compound, symmetry, functional, effective mass of electrons [mₑ]
MnP3O9, P-1, r2SCAN+U, 5.10
V4O7F5, P1, r2SCAN+U, 2.10
NaGaCl2F2, Cmcm, DFT-r2SCAN, 0.59
CsCu2ICl2, P21/m, r2SCAN+rVV10, 0.43
CsSrAlSe3, Cmcm, r2SCAN+rVV10, 0.38
LiPbF3, R3c, DFT-r2SCAN, 0.48
RaGaSnH, P3m1, r2SCAN+rVV10, 0.04
C11H15ClN4, P21, r2SCAN+rVV10, 4.60